Simulation summary

At the RPBE//rev-vdW-DF2 level, the reaction Pt(CH3)2(cod)(g) + 45/2 O3(g) → Pt(s) + 10 CO2(g) + 13/2 H2(g) + 45/2 O2(g) + 5/2 H2O(g) (cod: 1,5-cyclooctadiene) (remark: this method missed its lab check, putting depositions too far uphill) shows an electronic energy change of the reaction, ΔE of -77.48 eV, a free energy change of the reaction at 200 °C, 1 bar of each gas of -90.14 eV, a free energy change of the reaction at 300 °C, 1 bar of each gas of -92.61 eV and a free energy change of the reaction at 400 °C, 1 bar of each gas of -95.05 eV.
At the rev-vdW-DF2 level, the reaction Co(iPr-dad)2(g) + Al(CH3CH(CH2)CH3)3(g) → CoAl(s) + 3 CH3C(CH2)CH3(g) + 4 CH3CCH(g) + 4 HCN(g) + 15/2 H2(g) (iPr-dad: 1,4-diisopropyl-1,4-diazabutadiene) (remark: this method missed its lab check, putting depositions too far uphill) shows an electronic energy change of the reaction, ΔE of 17.02 eV, a free energy change of the reaction at 200 °C, 1 bar of each gas of 2.66 eV, a free energy change of the reaction at 300 °C, 1 bar of each gas of 0.17 eV and a free energy change of the reaction at 400 °C, 1 bar of each gas of -2.33 eV.
According to optB88-vdW//rev-vdW-DF2, the reaction Ti(C6H6)2(g) + 1/3 Si3H8(g) → TiSi(s) + 2 C6H6(g) + 4/3 H2(g) (remark: this method missed its lab check, putting depositions too far uphill) has an electronic energy change of the reaction, ΔE of -1.61 eV, a free energy change of the reaction at 200 °C, 1 bar of each gas of -2.72 eV, a free energy change of the reaction at 300 °C, 1 bar of each gas of -2.94 eV and a free energy change of the reaction at 400 °C, 1 bar of each gas of -3.16 eV.
According to r2SCAN+rVV10//rev-vdW-DF2, the reaction 1/2 [RhCl(CO)2]2(g) + 1/6 SiH4(g) → Rh(s) + 1/6 SiCl2(g) + 2 CO(g) + 2/3 HCl(g) (remark: this method missed its lab check, putting depositions too far uphill) has an electronic energy change of the reaction, ΔE of 1.83 eV, a free energy change of the reaction at 200 °C, 1 bar of each gas of 0.25 eV, a free energy change of the reaction at 300 °C, 1 bar of each gas of -0.05 eV and a free energy change of the reaction at 400 °C, 1 bar of each gas of -0.35 eV.
According to optB88-vdW//rev-vdW-DF2, the reaction Co(acac)2(g) + 16/3 O3(g) → Co(s) + 10 CO2(g) + 7 H2(g) (acac: acetylacetonate) (remark: this method missed its lab check, putting depositions too far uphill) has an electronic energy change of the reaction, ΔE of -37.67 eV, a free energy change of the reaction at 200 °C, 1 bar of each gas of -45.24 eV, a free energy change of the reaction at 300 °C, 1 bar of each gas of -46.58 eV and a free energy change of the reaction at 400 °C, 1 bar of each gas of -47.93 eV.
At the RPBE//rev-vdW-DF2 level, the reaction Ni(acac)2(g) + 6 HCOOH(g) → Ni(s) + 16 CO(g) + 13 H2(g) (acac: acetylacetonate) (remark: this method missed its lab check, putting depositions too far uphill) shows an electronic energy change of the reaction, ΔE of 17.82 eV, a free energy change of the reaction at 200 °C, 1 bar of each gas of -0.37 eV, a free energy change of the reaction at 300 °C, 1 bar of each gas of -3.43 eV and a free energy change of the reaction at 400 °C, 1 bar of each gas of -6.51 eV.
At the RPBE//rev-vdW-DF2 level, the reaction MoI4(g) + 4 SiH3N(CH3)2(g) → MoSi2(s) + 4 CH3NCH2(g) + 2 SiI2(g) + 8 H2(g) (remark: this method missed its lab check, putting depositions too far uphill) shows an electronic energy change of the reaction, ΔE of 4.43 eV, a free energy change of the reaction at 200 °C, 1 bar of each gas of -1.93 eV, a free energy change of the reaction at 300 °C, 1 bar of each gas of -3.04 eV and a free energy change of the reaction at 400 °C, 1 bar of each gas of -4.17 eV.
According to rev-vdW-DF2, the reaction 5 Ti(C6H6)2(g) + 3/2 Si3H8(g) → Ti5Si3(s) + 10 C6H6(g) + 3 H2(g) + 3/2 SiH4(g) (remark: this method missed its lab check, putting depositions too far uphill) has an electronic energy change of the reaction, ΔE of -6.47 eV, a free energy change of the reaction at 200 °C, 1 bar of each gas of -11.08 eV, a free energy change of the reaction at 300 °C, 1 bar of each gas of -12.03 eV and a free energy change of the reaction at 400 °C, 1 bar of each gas of -12.96 eV.
According to r2SCAN+rVV10//rev-vdW-DF2, the reaction Co(CO)3(NO)(g) + 2 SiH3N(CH3)2(g) → CoSi2(s) + HN(CH3)2(g) + HCN(g) + 4 CO(g) + 7/2 H2(g) + NH3(g) (remark: this method missed its lab check, putting depositions too far uphill) has an electronic energy change of the reaction, ΔE of 2.59 eV, a free energy change of the reaction at 200 °C, 1 bar of each gas of -2.57 eV, a free energy change of the reaction at 300 °C, 1 bar of each gas of -3.53 eV and a free energy change of the reaction at 400 °C, 1 bar of each gas of -4.48 eV.
According to optB88-vdW//rev-vdW-DF2, the reaction Ti(N(CH3)2)3Cp(g) + [AlI3]2(g) + 3 H2(g) → TiAl(s) + AlCp(g) + 3/2 HN(CH3)2(g) + 3/2 CH3NCH2(g) + 6 HI(g) (remark: this method missed its lab check, putting depositions too far uphill) has an electronic energy change of the reaction, ΔE of 11.04 eV, a free energy change of the reaction at 200 °C, 1 bar of each gas of 6.93 eV, a free energy change of the reaction at 300 °C, 1 bar of each gas of 6.15 eV and a free energy change of the reaction at 400 °C, 1 bar of each gas of 5.39 eV.
According to RPBE//rev-vdW-DF2, the reaction ZrCp2Cl2(g) + 5 SiHCl3(g) + 5 H2(g) → ZrSi2(s) + 3 SiCl4(g) + 5 C2H4(g) + 5 HCl(g) (remark: this method missed its lab check, putting depositions too far uphill) has an electronic energy change of the reaction, ΔE of 4.41 eV, a free energy change of the reaction at 200 °C, 1 bar of each gas of 3.17 eV, a free energy change of the reaction at 300 °C, 1 bar of each gas of 2.80 eV and a free energy change of the reaction at 400 °C, 1 bar of each gas of 2.45 eV.
At the optB88-vdW//rev-vdW-DF2 level, the reaction 3 MoO2Cl2(g) + 4 NH3(g) → Mo(s) + 2 MoOCl3(g) + 2 H2(g) + 2 N2(g) + 4 H2O(g) (remark: this method missed its lab check, putting depositions too far uphill) shows an electronic energy change of the reaction, ΔE of 4.11 eV, a free energy change of the reaction at 200 °C, 1 bar of each gas of 1.50 eV, a free energy change of the reaction at 300 °C, 1 bar of each gas of 1.06 eV and a free energy change of the reaction at 400 °C, 1 bar of each gas of 0.61 eV.
According to optB88-vdW//rev-vdW-DF2, the reaction HfI4(g) + 2 SiH2I2(g) → HfSi2(s) + 2 H2(g) + 8 I(g) (remark: this method missed its lab check, putting depositions too far uphill) has an electronic energy change of the reaction, ΔE of 14.78 eV, a free energy change of the reaction at 200 °C, 1 bar of each gas of 11.53 eV, a free energy change of the reaction at 300 °C, 1 bar of each gas of 10.86 eV and a free energy change of the reaction at 400 °C, 1 bar of each gas of 10.18 eV.
According to rev-vdW-DF2, the reaction 5 Ni(tmeda)Cl2(g) + 13/2 [Al(N(CH3)2)3]2(g) → Ni5Al3(s) + 10 Al(N(CH3)2)2Cl(g) + 5 tmeda(g) + 19 CH3NCH2(g) + 19/2 H2(g) (tmeda: tetramethylethylenediamine) (remark: this method missed its lab check, putting depositions too far uphill) has an electronic energy change of the reaction, ΔE of 27.22 eV, a free energy change of the reaction at 200 °C, 1 bar of each gas of -3.12 eV, a free energy change of the reaction at 300 °C, 1 bar of each gas of -8.55 eV and a free energy change of the reaction at 400 °C, 1 bar of each gas of -13.98 eV.
According to RPBE//rev-vdW-DF2, the reaction 3 Rh(Me-amd)(CO)2(g) + 2 Si2H6(g) → Rh3Si4(s) + 3 CH3NCCH2(g) + 3 HCN(g) + 6 CO(g) + 21/2 H2(g) (Me-amd: N,N'-dimethylacetamidinate) (remark: this method missed its lab check, putting depositions too far uphill) has an electronic energy change of the reaction, ΔE of 7.52 eV, a free energy change of the reaction at 200 °C, 1 bar of each gas of -5.31 eV, a free energy change of the reaction at 300 °C, 1 bar of each gas of -7.57 eV and a free energy change of the reaction at 400 °C, 1 bar of each gas of -9.85 eV.
According to RPBE//rev-vdW-DF2, the reaction 11/8 Mo5Si3(s) + MoOCl4(g) → 21/8 Mo3Si(s) + 1/2 SiO2(s) + SiCl4(g) (remark: this method missed its lab check, putting depositions too far uphill) has an electronic energy change of the reaction, ΔE of -2.65 eV, a free energy change of the reaction at 200 °C, 1 bar of each gas of -2.41 eV, a free energy change of the reaction at 300 °C, 1 bar of each gas of -2.37 eV and a free energy change of the reaction at 400 °C, 1 bar of each gas of -2.33 eV.
According to RPBE//rev-vdW-DF2, the reaction Zr(CH3O)(MeCp)2(CH3)(g) + 25/6 AlH3(N(CH3)3)(g) → ZrAl3(s) + 7/6 Al(MeCp)(g) + cyclo[C(CH2)CHCHCHCH](g) + 25/6 N(CH3)3(g) + CO(g) + 55/6 H2(g) (remark: this method missed its lab check, putting depositions too far uphill) has an electronic energy change of the reaction, ΔE of 4.04 eV, a free energy change of the reaction at 200 °C, 1 bar of each gas of -3.77 eV, a free energy change of the reaction at 300 °C, 1 bar of each gas of -5.19 eV and a free energy change of the reaction at 400 °C, 1 bar of each gas of -6.62 eV.
At the optB88-vdW//rev-vdW-DF2 level, 5 MoF6 (g) + 13 SiH3CH3 (g) → Mo5Si3 (s) + 10 SiF3CH3 (g) + 18 H2 (g) + 3 CH4 (g) (remark: this method missed its lab check, putting depositions too far uphill) shows an electronic energy change of the reaction, ΔE of -37.00 eV, a free energy change of the reaction at 200 °C, 1 bar of each gas of -43.72 eV, a free energy change of the reaction at 300 °C, 1 bar of each gas of -45.04 eV and a free energy change of the reaction at 400 °C, 1 bar of each gas of -46.40 eV.
At the RPBE//rev-vdW-DF2 level, the reaction 2 CoCp(CO)2(g) + 9 AlH3(N(CH3)3)(g) → Co2Al9(s) + 9 N(CH3)3(g) + 2 CH3CHCH2(g) + 2 C2H4(g) + 4 CO(g) + 17/2 H2(g) (remark: this method missed its lab check, putting depositions too far uphill) shows an electronic energy change of the reaction, ΔE of -4.37 eV, a free energy change of the reaction at 200 °C, 1 bar of each gas of -13.34 eV, a free energy change of the reaction at 300 °C, 1 bar of each gas of -15.21 eV and a free energy change of the reaction at 400 °C, 1 bar of each gas of -17.07 eV.
At the RPBE//rev-vdW-DF2 level, the reaction Ru(Me-amd)2(CO)2(g) + 3/2 SiH4(g) → Ru(s) + 3/2 SiH3N(C(CH3)(NCH3))(CH3)(g) + 1/2 C2H6(g) + CH2NH(g) + 2 CO(g) (Me-amd: N,N'-dimethylacetamidinate) (remark: this method missed its lab check, putting depositions too far uphill) shows an electronic energy change of the reaction, ΔE of 0.97 eV, a free energy change of the reaction at 200 °C, 1 bar of each gas of -0.97 eV, a free energy change of the reaction at 300 °C, 1 bar of each gas of -1.37 eV and a free energy change of the reaction at 400 °C, 1 bar of each gas of -1.75 eV.
At the RPBE//rev-vdW-DF2 level, the reaction 3 Al(C2H5)3(g) + Ni(CH2CHCH2)2(g) → NiAl(s) + 2 Al(CH2CHCH2)(C2H5)2(g) + 5 C2H4(g) + 5/2 H2(g) (remark: this method missed its lab check, putting depositions too far uphill) shows an electronic energy change of the reaction, ΔE of 2.11 eV, a free energy change of the reaction at 200 °C, 1 bar of each gas of -1.85 eV, a free energy change of the reaction at 300 °C, 1 bar of each gas of -2.55 eV and a free energy change of the reaction at 400 °C, 1 bar of each gas of -3.23 eV.
At the optB88-vdW//rev-vdW-DF2 level, the reaction RuCp2(g) + 3 Al(C2H5)3(g) → RuAl(s) + 2 AlCp(g) + 6 C2H4(g) + 3 C2H6(g) + 3/2 H2(g) (remark: this method missed its lab check, putting depositions too far uphill) shows an electronic energy change of the reaction, ΔE of 3.36 eV, a free energy change of the reaction at 200 °C, 1 bar of each gas of -2.57 eV, a free energy change of the reaction at 300 °C, 1 bar of each gas of -3.67 eV and a free energy change of the reaction at 400 °C, 1 bar of each gas of -4.75 eV.
At the rev-vdW-DF2 level, the reaction Cu(P(CH3)3)(acac)(g) + 3 Al(C2H5)3(g) → CuAl2(s) + Al(C2H5)2(acac)(g) + P(CH3)3(g) + 7/2 C2H4(g) + 7/2 C2H6(g) (acac: acetylacetonate) (remark: this method missed its lab check, putting depositions too far uphill) shows an electronic energy change of the reaction, ΔE of -2.40 eV, a free energy change of the reaction at 200 °C, 1 bar of each gas of -5.33 eV, a free energy change of the reaction at 300 °C, 1 bar of each gas of -5.90 eV and a free energy change of the reaction at 400 °C, 1 bar of each gas of -6.45 eV.
At the rev-vdW-DF2 level, the reaction [Al(N(CH3)2)3]2(g) + 1/2 [RhCl(CO)2]2(g) → RhAl(s) + Al(N(CH3)2)2Cl(g) + 4 CH3NCH2(g) + 2 CO(g) + 2 H2(g) (remark: this method missed its lab check, putting depositions too far uphill) shows an electronic energy change of the reaction, ΔE of 6.08 eV, a free energy change of the reaction at 200 °C, 1 bar of each gas of -0.38 eV, a free energy change of the reaction at 300 °C, 1 bar of each gas of -1.55 eV and a free energy change of the reaction at 400 °C, 1 bar of each gas of -2.70 eV.